Calculated properties

1. monoclinic AuSn$_{2}$GeTe$_{4}$ [P2/m], 119Sn Mössbauer resonance: r2SCAN+rVV10 mean isomer shift against CaSnO3 or SnO2 3.04 mm/s
2. orthorhombic La$_{2}$CeNiPt$_{2}$Sn$_{3}$ [Amm2], 119Sn Mössbauer resonance: DFT (r2SCAN) mean isomer shift against CaSnO3 or SnO2 1.87 mm/s
3. orthorhombic La$_{2}$Au$_{3}$Sn$_{6}$ [Cmcm], 119Sn Mössbauer resonance: DFT (r2SCAN) mean isomer shift against CaSnO3 or SnO2 2.08 mm/s
4. tetragonal LaNi$_{2}$Sn$_{2}$ [P4/nmm], 119Sn Mössbauer resonance: DFT (r2SCAN) mean isomer shift against CaSnO3 or SnO2 1.70 mm/s
5. orthorhombic YGa$_{2}$Sn$_{2}$ [Cmcm], 119Sn Mössbauer resonance: DFT (r2SCAN) mean isomer shift against CaSnO3 or SnO2 2.42 mm/s
6. orthorhombic SrMg$_{6}$Sn$_{6}$ [Immm], 119Sn Mössbauer resonance: DFT (r2SCAN) mean isomer shift against CaSnO3 or SnO2 2.29 mm/s
7. YSc2RhPd2Sn3 [Amm2], 119Sn Mössbauer spectrum: DFT (r2SCAN) mean isomer shift against CaSnO3 or SnO2 1.64 mm/s
8. monoclinic BaSnO$_{3}$ [C2/c], 119Sn Mössbauer resonance: DFT (r2SCAN) mean isomer shift against CaSnO3 or SnO2 0.30 mm/s